First-principles data

At the HSE06 hybrid DFT level, an O vacancy near the interface of amorphous HfO2 on amorphous SiO2 (2.7 Å into the amorphous HfO2 from interface 1, at a site bonded to 3 Hf, Fermi level at the VBM of amorphous HfO2, against O2 molecules) (remark: one site in one model; not checked against measurements) shows a formation energy, charge state 0 of 6.53 eV. At the DFT (PBEsol) level, Mg and Ti co-doped wurtzite AlN (16.7% and 16.7% of cation sites, respectively) (cell and ions relaxed to zero stress, single Al32Mg8Ti8N48 SQS cell) (remark: the same calculation in r2SCAN+rVV10 missed its lab check) shows an ε_xx^∞ (x ⊥ c) of 5.41 and an out-of-plane optical dielectric constant (parallel to c) of 5.80.